DFT results

Calculations on pyrite-type TiO₂ with DFT (PBEsol) yield a lowest zone-centre optic mode frequency (negative when imaginary) of -243.3 cm⁻¹.
With DFT (r2SCAN), we obtain for MgZn2SeTe2 (space group Imm2) (+2.25% shear strain between [100] and [010]) a lowest zone-centre optic mode frequency (negative when imaginary) of 57.25 cm⁻¹, an average ε_∞ of 6.384 and an orientationally averaged refractive index in the long-wavelength limit of 2.527.
Calculations on OsPdP (space group F-43m) with PET-OMat-S (machine-learned potential) yield a lowest zone-centre optic mode frequency (negative when imaginary) of 201.9 cm⁻¹.
Calculations on Al₂Ga₂P₂BiSb (space group Pmm2) with DFT (LDA) yield a lowest zone-centre optic mode frequency (negative when imaginary) of 50.12 cm⁻¹.